With transition-state theory on optB88-vdW//r²SCAN+rVV10, we obtain for MoCl5 adsorbed on a full inhibitor layer of 2,2,6,6-tetramethyl-3,5-heptanedione (enol) (bound by Hthd + OH* → C11H19O2* + H2O; 1.4 per nm²), less one molecule per cell, on OH-terminated amorphous SiO$_2$ (4.1 OH nm⁻²) (1.45 nm² surface unit cell, gas-phase pressure of 10 Pa) (remark: not checked against measurements; one patch of a glass that a learned potential made; the slab has a lower form; with estimated vibrations) a log10 θ$_{eq}$ of the intact molecule at 400 °C, neglecting reactions of -3.8.
With transition-state theory on r²SCAN+rVV10, we obtain for tetrakis(dimethylamido)hafnium adsorbed on a full inhibitor layer of methanethiol (bound by MeSH + OH* → CH3S* + H2O; 3.3 per nm²), less one molecule per cell, on amorphous HfO2 with 6.7 OH per nm² (1.19 nm² cell, gas at 10 Pa) (remark: not checked against measurements; one patch of a glass that a learned potential made; with estimated vibrations) a log10 θ$_{eq}$ of the intact molecule at 250 °C, neglecting reactions of -4.1.
With transition-state theory on HSE06-D3(BJ)//r²SCAN+rVV10, we obtain for methoxo(methyl)bis(methylcyclopentadienyl)hafnium adsorbed on amorphous Al2O3 with 7.2 OH per nm² (2.22 nm² cell, gas at 10 Pa) (remark: not checked against measurements; includes a rearrangement of the surface; one patch of a glass that a learned potential made; the slab has a lower form) a log10 θ$_{eq}$ of the intact molecule at 250 °C, neglecting reactions of -5.5.
Calculations on HfI4 adsorbed on a full inhibitor layer of ethanol (bound by EtOH → C2H5O* + ½ H2; 6.7 per nm²), less one molecule per cell, on bare tungsten(110) (1.48 nm² surface unit cell, gas-phase pressure of 10 Pa) with transition-state theory on rev-vdW-DF2//r²SCAN+rVV10 (remark: not checked against measurements; the reference layer relaxed to a lower form; with estimated vibrations) yield a log10 θ$_{eq}$ of the intact molecule at 250 °C, neglecting reactions of -10.6.
Calculations on MoO2Cl2 adsorbed on a full inhibitor layer of methanesulfonic acid (bound by MeSO3H + NH2* → CH3SO3* + NH3; 3.4 per nm²), less one molecule per cell, on a-Si$_3$N$_4$ with 4.3 NH$_2$/nm² and 4.3 NH/nm² (1.16 nm² surface unit cell, gas-phase pressure of 10 Pa) with transition-state theory on r²SCAN+rVV10 (remark: not checked against measurements; one patch of a glass that a learned potential made; the slab has a lower form; with estimated vibrations) yield a log10 θ$_{eq}$ of the intact molecule at 400 °C, neglecting reactions of -6.0.
Calculations on tetrakis(dimethylamido)zirconium adsorbed on bare ruthenium(0001) (1.01 nm² surface unit cell, gas-phase pressure of 10 Pa) with transition-state theory on optB88-vdW//r²SCAN+rVV10 (remark: not checked against measurements; crowded by its periodic images) yield a log10 θ$_{eq}$ of the intact molecule at 250 °C, neglecting reactions of 0.0.
With transition-state theory on rev-vdW-DF2//r²SCAN+rVV10, we obtain for tricarbonyl(trimethylenemethane)ruthenium adsorbed on a full inhibitor layer of acetylacetone (enol) (bound by Hacac → C5H7O2* + ½ H2; 2.4 per nm²) on bare platinum(111) (1.67 nm² surface unit cell, gas-phase pressure of 10 Pa) (remark: not checked against measurements; with estimated vibrations) a log10 θ$_{eq}$ of the intact molecule at 250 °C, neglecting reactions of -9.0.
Calculations on tetrakis(dimethylamido)molybdenum adsorbed on a full inhibitor layer of acetylacetone (enol) (bound by Hacac → C5H7O2* + ½ H2; 3.4 per nm²) on clean (100)-oriented TiN surface (1.78 nm² surface unit cell, gas-phase pressure of 10 Pa) with transition-state theory on rev-vdW-DF2//r²SCAN+rVV10 (remark: not checked against measurements; its electronic state is in doubt; with estimated vibrations) yield a log10 θ$_{eq}$ of the intact molecule at 250 °C, neglecting reactions of -10.9.